First-principles data

surface reaction Ni(CH₂CHCH₂)₂(ads) → Ni(CH₂CHCH₂)(CH₂CHCH)(ads) + H(ads) on Al/Ni-terminated NiAl(110) initially covered with CH₂CHCH₂ at 2.1 per nm², 0.94 nm² cell; r2SCAN+rVV10//rev-vdW-DF2 (remark: the same calculation in rev-vdW-DF2 missed its lab check on clean surfaces' barriers); activation barrier from the adsorbed reactant 0.80 eV
Al6 supported on trimethylsilylated α-cristobalite SiO₂(101) with OSiMe3 and OH surface densities of 2.4 and 2.4 nm⁻², respectively, lowest form found, unreacted with the surface; PBEsol (remark: the same calculation in r2SCAN+rVV10 missed its lab check; may include a change of the surface itself; an atom lies within the surface; rests on an intact structure that is metastable against reacting with the surface); energy per atom relative to the bulk metal 1.57 eV; binding energy per atom against free atoms (positive if bound) 2.24 eV; energy to split into adsorbed clusters of 4 and 2 atoms 3.53 eV; energy to split into adsorbed clusters of 3 and 3 atoms 3.76 eV
reaction Rh(hfac)(CO)₂* → Rh(hfac)(CO)* + CO* on Rh(211) precovered with 4.5 Si per nm², 1.78 nm² cell, hfac: hexafluoroacetylacetonate; rev-vdW-DF2 (remark: this method missed its lab check on clean surfaces' barriers; DFT didn't follow the whole path); activation barrier from the adsorbed reactant 0.22 eV; energy of the transition state relative to the gas-phase reactant -3.18 eV
the reaction CCHCHCHC* → CCHCHCC* + H* on Al/Ru-terminated RuAl(110); harmonic transition-state theory on r2SCAN+rVV10//rev-vdW-DF2 (remark: the same calculation in rev-vdW-DF2 missed its lab check on barriers; the slab's lower magnetic state isn't used); log10 of the forward rate constant in s⁻¹ (200 °C) 2.3; log10 of the forward rate constant in s⁻¹ (300 °C) 4.2; log10 of the forward rate constant in s⁻¹ (400 °C) 5.6; log10 of the backward rate constant in s⁻¹ (300 °C, per site at unit coverages) 4.7
3C-SiC (F-43m), W on Si's site, 3C polytype, charge +1, spin 1/2, about D2d symmetry, nucleus: Si with 4 C at 1.88 to 1.89 Å, 6.18 Å from the atom with the most spin, mean of 8 alike; DD-PBE0 on HSE06 geometries (remark: the isotropic part lacks core polarization); isotropic ²⁹Si hyperfine coupling a -2.24 MHz; axial ²⁹Si hyperfine coupling b (A∥ = a + 2b) -0.16 MHz
tantalum hemicarbide (#164), bound O–vacancy pair, with the vacancy on the Ta site,, O next to 5 Ta and 1 C, host C displaced off the lattice sites; r²SCAN; Bader charge of O -1.33 e; Bader volume of O 9.8 Å³
the aqueous cleavage of the Si-O bond of Si(OH)2F-OSi(OH)3 (a cluster model of SiO2) by acid hydrolysis with H3O⁺, 1 further explicit water, etchant at 1 mol/L, associative path; ωB97M-V/SMD//B3LYP-D4 (remark: this method missed its lab check; with so few waters the separated reactants lie too high, so the etchant seems too reactive); electronic energy of the third intermediate relative to the separated reactants (adduct) 21.4 kJ/mol; electronic energy of the product complex relative to the separated reactants -18.2 kJ/mol
corundum (alumina), Y-vacancy pair (YAl–VAl), charge 0, spin 1/2, about C1 symmetry, nucleus: Al with 6 O at 1.86 to 1.94 Å, 1.89 Å from the atom with the most spin; r2SCAN on HSE06 geometries (remark: a lower, rearranged state exists); quadrupole coupling eQVzz/h of ²⁷Al -3.28 MHz; net spin on the atom (in its Voronoi cell) -0.006 electrons